Task: estimate the B3LYP-D4/C-PCM with 12 explicit outer waters result for the aqueous species Cd(C6H4O2)(OH)(H2O)2⁻ (square pyramidal, singlet, ligand bound by 2 phenolic O; ligand, in any protonation state: catecholate).
Answer: mean Cd–O bond length to the ligand's phenol group 2.256 Å, ⟨r(Cd–O_OH)⟩ 2.181 Å, mean Cd–O(aqua) distance 2.381 Å, no. of H-bonds donated to outer H₂O 4 and number of hydrogen bonds accepted from outer-sphere water molecules 8